DFT results

PBEsol run on Sc₂RuCo (No. 123) finished: density of electronic states g(E) within roughly 0.2 eV on either side of the Fermi level = 0.621 states/eV per atom, G_VRH = 65.43 GPa, VRH Young's modulus = 170.3 GPa, stiffness matrix element C11 = 259.0 GPa, stiffness matrix element C12 = 86.37 GPa, stiffness matrix element C13 = 85.86 GPa
SevenNet-l3i5 (machine-learned potential) run on Bi4Si3O12 (I-43d), Zn substituting for Bi, 1 in 8 finished: ΔE_sub = 2.00 eV
PBEsol run on double perovskite MgLa₂HfO₆ finished: G_VRH = 76.73 GPa, VRH Young's modulus = 196.4 GPa, Poisson's ratio (Voigt–Reuss–Hill average) = 0.280
PBEsol run on W₃Mo₃Al₂ (No. 155) finished: density of electronic states g(E) within roughly 0.4 eV on either side of the Fermi level = 0.399 states/eV per atom
HSE06 run on Hf₃Pt₂NiAl₃ (No. 157), neutral Pt vacancy, supercell size: 27 atoms finished: density of electronic states g(E) within roughly 0.4 eV on either side of the Fermi level = 0.242 states/eV per atom
r2SCAN run on LiNbO3-type ZnGeO3 (R3c), Te substituting for Zn, 1 in 8 (remark: doubtful: two programs disagree under PBEsol) finished: ΔE_sub = 5.99 eV
PBEsol run on Cs₂CdNiF₆ (No. 225) (remark: not the ground state) finished: B_0 = 72 GPa
HISS run on LuPt2Si2 (P4/nmm) finished: density of electronic states g(E) within roughly 0.4 eV on either side of the Fermi level = 0.367 states/eV per atom